DFT results

crystal  space group  case  functional  work function [eV]  experiment
Co3PtPd2O6  C2/m  (1 0 0) surface plane, 12.7 Å film  DFT (LDA)  5.72  -
PtNiSi2  Pmc21  (010) surface, 17.3 Å film  DFT-PBEsol  4.78  -
TiNiSi4  R-3m  (11-20) surface, 5.5 Å film  DFT-PBEsol  4.68  -
NbTaAsP  Imm2  (0 1 0) surface plane, 6.8 Å film  DFT-PBEsol  4.71  -
WC-type molybdenum mononitride  P-6m2  (11-20) surface plane, 4.3 Å film  DFT-r2SCAN  4.06  MoN (phase not stated): work function = 5.33 eV (capacitor top electrode material)
Sn4Ni3  C2/m  (1 1 0) surface plane, 3.8 Å film  DFT-r2SCAN  4.49  -
ordered W0.5Mo0.5Si2  Cmmm  (1 0 0) surface plane, 6.7 Å film  DFT-PBE  4.24  -
FeB-type titanium monosilicide  -  (0 1 0) surface plane, 3.6 Å film  DFT (LDA)  4.49  -
SnAuCu  -  (001) film, about 13 Å thick ({001} on the underlying tetragonal axes), with In for the outermost Sn  DFT-PBE  4.23  -
Hf2S (dihafnium sulfide)  P63/mmc  (10-10) surface plane, 8.8 Å film  revPBE  3.81  -
NiAgCu2  I-4m2  (100) surface, 7.4 Å film  r2SCAN+rVV10  4.63  -
B33 NiZr  -  (0 0 1) surface plane, 6.0 Å film  DFT-r2SCAN  3.86  -